First-principles data

L12 Cu$_3$Al by DFT-PBE => c$_{44}$ 84.10 GPa, Poisson's ratio (Voigt–Reuss–Hill average) 0.343